Relaxed structures from a DFT study of As on N's site next to Mn on Ga's site in GaN (P63mc)

They can include metastable forms, forms that only their symmetry keeps from distorting, and reference structures, such as a clean host or a free molecule. Many lattices were held, and may come from another functional. Learned potentials proposed many of the starting structures, and made any amorphous part.

A supercell with the defect (1 As, 77 Ga, 1 Mn and 77 N atoms, charge -1, net moment 5 μB), relaxed in HSE06:
156
Lattice="11.1438 -2.7574 5.1846 -1.592 -8.2721 10.3692 6.3679 -5.5148 -10.3692" pbc="T T T"
N 7.959 -6.43 -8.415
Ga 6.356 -7.35 -7.801
N 6.349 -7.355 -5.864
N 9.58 -7.369 -5.857
N 4.749 -4.613 -5.863
N 12.734 -7.345 -5.803
Ga 6.374 -9.172 -5.178
Ga 9.556 -9.19 -5.17
Ga 7.964 -6.493 -5.246
Ga 4.779 -6.432 -5.187
Ga 11.138 -6.428 -5.176
N 15.908 -9.199 -3.257
N 7.961 -6.635 -3.349
N 6.189 -3.578 -3.35
N 6.35 -9.217 -3.231
N 9.573 -9.225 -3.225
N 12.741 -9.191 -3.237
N 4.777 -6.431 -3.231
N 11.138 -6.43 -3.222
N 3.141 -3.676 -3.233
Mn 7.961 -4.593 -3.135
Ga 4.77 -10.116 -2.592
Ga 7.959 -10.104 -2.597
Ga 11.159 -10.125 -2.596
Ga 14.325 -10.112 -2.595
Ga 6.379 -7.362 -2.6
Ga 9.539 -7.368 -2.595
Ga 12.727 -7.351 -2.592
Ga 15.904 -7.367 -2.615
Ga 4.763 -4.577 -2.601
As 7.962 -4.599 -0.78
N 6.359 -12.868 -0.636
N 4.75 -10.143 -0.64
N 7.956 -10.118 -0.639
N 11.174 -10.143 -0.644
N 14.33 -10.111 -0.64
N 3.18 -7.353 -0.639
N 6.321 -7.435 -0.639
N 9.592 -7.441 -0.634
N 12.732 -7.357 -0.638
N 4.676 -4.589 -0.637
N 11.249 -4.589 -0.631
N 3.167 -1.833 -0.637
Ga 4.763 -11.965 0.007
Ga 11.16 -11.967 -0.007
Ga 7.946 -11.943 0
Ga 14.33 -11.947 -0.001
Ga 9.584 -9.25 -0.004
Ga 6.337 -9.242 -0.007
Ga 12.741 -9.193 -0.002
Ga 4.779 -6.429 -0.002
Ga 11.135 -6.431 -0.002
Ga 14.324 -6.439 0.001
Ga 3.116 -3.677 -0.002
Ga 1.583 -0.915 0.003
Ga 7.957 -6.676 0.085
Ga 6.158 -3.56 0.086
N 9.546 -14.699 1.942
N 11.151 -11.955 1.945
N 3.194 -9.187 1.944
N 6.365 -9.201 1.942
N 4.77 -11.955 1.957
N 7.958 -11.947 1.953
N 14.325 -11.949 1.954
N 9.566 -9.208 1.95
N 12.734 -9.197 1.954
N 7.952 -6.497 2.021
N 1.598 -6.428 1.955
N 4.777 -6.434 1.959
N 11.125 -6.434 1.957
N 3.167 -3.68 1.951
N 9.596 -3.655 2.026
N 6.314 -3.65 2.023
Ga 7.954 -4.602 2.529
Ga 6.367 -12.866 2.596
Ga 9.558 -12.868 2.575
Ga 12.738 -12.871 2.589
Ga 4.777 -10.108 2.576
Ga 7.962 -10.101 2.575
Ga 11.151 -10.123 2.596
Ga 14.334 -10.106 2.591
Ga 3.184 -7.352 2.591
Ga 6.346 -7.375 2.622
Ga 9.561 -7.376 2.618
Ga 12.716 -7.357 2.586
Ga 1.583 -4.593 2.599
Ga 4.747 -4.604 2.622
Ga 11.167 -4.604 2.617
Ga 3.19 -1.843 2.575
Ga 6.357 -1.816 2.621
N 9.581 -12.88 4.512
N 12.738 -12.869 4.541
N 1.64 -10.115 4.547
N 4.787 -10.083 4.512
N 7.969 -10.08 4.512
N 11.143 -10.117 4.548
N 12.692 -7.362 4.54
N 3.187 -7.347 4.545
N 7.95 -4.603 4.514
N 14.315 -15.625 4.564
N 6.372 -12.863 4.553
N 6.357 -7.363 4.568
N 9.547 -7.358 4.562
N 1.595 -4.584 4.55
N 4.77 -4.606 4.566
N 11.145 -4.602 4.563
Ga 4.719 -11.92 5.123
Ga 8.02 -11.915 5.127
Ga 12.729 -14.699 5.193
Ga 11.15 -11.953 5.192
Ga 14.324 -11.947 5.178
Ga 3.208 -9.184 5.194
Ga 6.376 -9.203 5.194
Ga 9.556 -9.192 5.199
Ga 12.732 -9.195 5.185
Ga 1.604 -6.422 5.187
Ga 4.775 -6.44 5.2
Ga 7.951 -6.433 5.174
Ga 11.126 -6.439 5.194
Ga 6.37 -3.679 5.173
Ga 9.534 -3.688 5.16
N 8.141 -11.851 7.023
N 12.729 -14.703 7.139
N 11.188 -11.947 7.14
N 3.172 -9.158 7.142
N 6.376 -9.206 7.147
N 9.577 -9.16 7.145
N 1.588 -6.426 7.139
N 4.785 -6.448 7.148
N 7.957 -6.433 7.134
N 11.146 -6.428 7.137
Ga 12.757 -12.867 7.78
Ga 9.566 -12.848 7.776
Ga 1.6 -10.112 7.773
Ga 4.761 -10.117 7.773
Ga 7.988 -10.118 7.778
Ga 11.15 -10.11 7.775
Ga 6.376 -7.371 7.778
Ga 0.002 -7.35 7.777
Ga 3.178 -7.339 7.779
Ga 9.555 -7.339 7.777
N 11.166 -10.1 9.734
N 4.725 -10.034 9.734
N 8.021 -10.035 9.739
N 6.38 -7.366 9.732
N 3.17 -7.321 9.731
N 9.567 -7.319 9.729
Ga 11.215 -11.942 10.375
Ga 6.374 -9.209 10.368
Ga 3.15 -9.146 10.362
Ga 9.592 -9.141 10.373
Ga 8.173 -11.834 10.458
N 11.154 -11.944 12.33
N 6.366 -9.198 12.33
N 9.554 -9.191 12.328
Ga 7.963 -10.093 12.988
